Simulation summary

With r²SCAN, we obtain for a film with its surfaces parallel to the (110) planes of Sc₂RuIr (~9 Å thick, outermost Ir replaced by Co) a computed E_gap of 0.00 eV. With HSE06, we obtain for the (010) surface of Ti3Mo5 (C2/m) (9.0 Å film) a DOS within ~0.2 eV of E_F of 0.725 states/eV per atom. With GGA-PBEsol, we obtain for ScBiO₄ (Cmmm, orthorhombic) an atomic volume of 12.9 Å^3/atom. Calculations on a (100) slab of In₂Te (Cmcm, orthorhombic) (t_film = 8.7 Å) with MACE-MPA-0 (machine-learned potential) yield a surface energy of 0.24 J/m2. Calculations on CsI2Br (Pnma) with evGW@r2SCAN yield a computed largest gap near E_F of 4.657 eV and a computed ε(lowest unoccupied) − ε(highest occupied) of 4.657 eV. With PET-OMAD-S+D3(BJ) (machine-learned potential), we obtain for the (010) surface of BeCuGaSe3 (Cm) (7.7 Å film) a surface energy of 0.72 J/m2. Calculations on a (100) slab of BaRh₂GeP (I4mm, tetragonal) (t_film = 6.0 Å) with HSE06 yield a computed E_gap of 0.00 eV. With GGA-PBEsol, we obtain for SrLaBiZrO6 (R3) a formation energy of -2.85 eV/atom.